Simulation summary

With HSE06 hybrid DFT, we obtain for TaMo3 (space group P4/mmm) a mean density of states in a window of roughly ±0.4 eV centred on E_F of 0.404 states/eV per atom.
With vdW-DF-cx, we obtain for CsCl-type RuTi a mean density of states in a window of roughly ±0.4 eV centred on E_F of 0.304 states/eV per atom.
Calculations on Zr2InSn (space group P4/mmm) with r2SCAN-L yield a mean density of states in a window of roughly ±0.4 eV centred on E_F of 0.551 states/eV per atom.
With HSE06 hybrid DFT, we obtain for rhombohedral NbTa2Se3 (space group R32) a mean density of states in a window of roughly ±0.4 eV centred on E_F of 0.521 states/eV per atom.
With HSE06 hybrid DFT, we obtain for orthorhombic CoMn2B2 (space group Cmmm) a mean density of states in a window of roughly ±0.4 eV centred on E_F of 0.236 states/eV per atom, a spin polarisation in the vicinity of the Fermi level of 34.56 % and a highest spin moment of any atom of 2.977 μB.
Calculations on orthorhombic CuIr3Hf4 (space group Pmm2) with r2SCAN+SOC yield a mean density of states in a window of roughly ±0.4 eV centred on E_F of 0.564 states/eV per atom.
Calculations on neutral Cu on the Si site (4-fold site) in tetragonal ZnCu4Ca2Si3 (space group P-4m2) (30-atom cell) with DFT (PBEsol) yield a mean density of states in a window of roughly ±0.4 eV centred on E_F of 0.425 states/eV per atom.
Calculations on tetragonal In4AgMg5 (space group P4/mmm) with DFT (PBEsol) (remark: doubtful) yield a mean density of states in a window of roughly ±0.4 eV centred on E_F of 0.345 states/eV per atom.
With HISS, we obtain for triclinic Zr7P4 (space group P-1) a mean density of states in a window of roughly ±0.4 eV centred on E_F of 0.436 states/eV per atom.
Calculations on the neutral Ca vacancy in tetragonal RhCaAsF (space group P4/nmm) (32-atom cell) with DFT (PBEsol) yield a mean density of states in a window of roughly ±0.4 eV centred on E_F of 0.345 states/eV per atom.
Calculations on Hg substituting for Ag in rhombohedral InCuAgPd2 (space group R3m) (1 in 7) with r2SCAN meta-GGA yield a mean density of states in a window of roughly ±0.4 eV centred on E_F of 0.442 states/eV per atom.
With DFT (PBEsol), we obtain for a 2D slab of MoAg2Br6 a mean density of states in a window of roughly ±0.4 eV centred on E_F of 0.488 states/eV per atom, a spin polarisation in the vicinity of the Fermi level of 72.54 % and a highest spin moment of any atom of 1.650 μB.
With WC, we obtain for Au substituting for Pd in RhPdGa (space group I4mm) (1 in 9) a mean density of states in a window of roughly ±0.4 eV centred on E_F of 0.651 states/eV per atom.
With r2SCAN+SOC, we obtain for Co substituting for Si (site 5 of 5) in monoclinic Sn6Si5C (space group Cm) (1 in 15) a mean density of states in a window of roughly ±0.4 eV centred on E_F of 0.156 states/eV per atom.
With DFT (PBEsol), we obtain for Cl substituting for O (next to 4 Ga) in cubic Ga5CuO8 (space group F-43m) (1 in 16) a mean density of states in a window of roughly ±0.4 eV centred on E_F of 0.116 states/eV per atom, a total spin magnetic moment of the cell of 0.000 μB and a highest spin moment of any atom of 0.000 μB.
Calculations on N substituting for C in monoclinic TaTi3C (space group C2/m) (1 in 6) with r2SCAN meta-GGA yield a mean density of states in a window of roughly ±0.4 eV centred on E_F of 0.867 states/eV per atom.
Calculations on orthorhombic InMgPd6 (space group Cmmm) with vdW-DF3-opt2 yield a mean density of states in a window of roughly ±0.4 eV centred on E_F of 0.752 states/eV per atom.
With r2SCAN meta-GGA, we obtain for the neutral Ti vacancy (12-fold site) in cubic Ti4N (space group Pm-3m) (35-atom cell) a mean density of states in a window of roughly ±0.4 eV centred on E_F of 0.914 states/eV per atom.
Calculations on tetragonal AlPdBaSi2 (space group I-4m2) with TM yield a mean density of states in a window of roughly ±0.4 eV centred on E_F of 0.287 states/eV per atom.
With r2SCAN+rVV10, we obtain for N substituting for C (site 4 of 4) in monoclinic Ta2Hf5C7 (space group C2/m) (1 in 21) a mean density of states in a window of roughly ±0.4 eV centred on E_F of 0.212 states/eV per atom.
With rev-vdW-DF2, we obtain for Bi substituting for Te (site 1 of 2) in Pt5S2Se6Te2 (space group P1) (1 in 4) a mean density of states in a window of roughly ±0.4 eV centred on E_F of 0.264 states/eV per atom.
Calculations on a neutral Zr interstitial in monoclinic Ti4Zr3HfN4 (space group Pm) (24-atom cell) with r2SCAN meta-GGA (remark: doubtful: the average over energy may be far from the value at the Fermi level itself, and can even change the other way) yield a mean density of states in a window of roughly ±0.4 eV centred on E_F of 0.476 states/eV per atom.
Calculations on Mg substituting for In in orthorhombic InNi2La (space group Pmma) (1 in 8) with r2SCAN+rVV10 yield a mean density of states in a window of roughly ±0.4 eV centred on E_F of 0.645 states/eV per atom.
Calculations on In substituting for Ge (site 1 of 4) in tetragonal Ge3C2 (space group I-4m2) (8.33% In) with DFT (PBEsol) yield a mean density of states in a window of roughly ±0.4 eV centred on E_F of 0.091 states/eV per atom.
With DFT-LDA, we obtain for TiNbSi4 (space group C2/m) a mean density of states in a window of roughly ±0.4 eV centred on E_F of 0.422 states/eV per atom.
Calculations on P substituting for O in tetragonal Al2NiO4 (space group I4_1/amd) (1 in 16) with HSE06 hybrid DFT yield a mean density of states in a window of roughly ±0.4 eV centred on E_F of 0.004 states/eV per atom, a total spin magnetic moment of the cell of 5 μB and a highest spin moment of any atom of 1.734 μB.
Calculations on Fe5Ga (space group C2/m) with N12 yield a mean density of states in a window of roughly ±0.4 eV centred on E_F of 0.885 states/eV per atom, a spin polarisation in the vicinity of the Fermi level of -26.50 % and a highest spin moment of any atom of 2.406 μB.
Calculations on Ni substituting for Pd in tetragonal PdBe12 (space group I4/mmm) (1 in 4) with HSE06 hybrid DFT yield a mean density of states in a window of roughly ±0.4 eV centred on E_F of 0.126 states/eV per atom.
Calculations on the neutral Y vacancy in tetragonal SnYLa2 (space group P4/mmm) (32-atom cell) with optB88-vdW yield a mean density of states in a window of roughly ±0.4 eV centred on E_F of 1.199 states/eV per atom.
With r2SCAN+D3(BJ), we obtain for Al substituting for Ge in trigonal Hf3GeCN (space group P-3m1) (1 in 6) a mean density of states in a window of roughly ±0.4 eV centred on E_F of 0.274 states/eV per atom.
Calculations on AuCu3Sn4 (space group P-3m1) with r2SCAN meta-GGA yield a mean density of states in a window of roughly ±0.4 eV centred on E_F of 0.320 states/eV per atom.
Calculations on S substituting for C in hexagonal Ti3C2Si (space group P6_3/mmc) (1 in 16) with DFT (PBEsol) yield a mean density of states in a window of roughly ±0.4 eV centred on E_F of 0.330 states/eV per atom.